| crystal | symmetry | theory | result |
|---|---|---|---|
| AuNaS2 | C2/m | PBEsol | lowest zone-center optical phonon frequency (negative if imaginary) 96.60 cm^-1; direction-averaged lattice contribution to the thermal conductivity at room temperature 5.270 W m-1 K-1; orientation-averaged phonon thermal conductivity at room temperature for isotopically pure material 5.283 W m-1 K-1 |
| Ga2RuLi | Fm-3m | RPA@r²SCAN | ΔHf -0.3 eV per atom |
| Cu3LaGe | Cm | PET-OMat-S (machine-learned potential) | lowest zone-center optical phonon frequency (negative if imaginary) 30.25 cm^-1 |
| BiNaK2 | F-43m | MACE-MPA-0 (machine-learned potential) | longitudinal wave velocity of the polycrystalline aggregate 2.692 km/s; transverse sound velocity vt of the polycrystalline aggregate 1.437 km/s; θD from the mean sound velocity 145.0 K |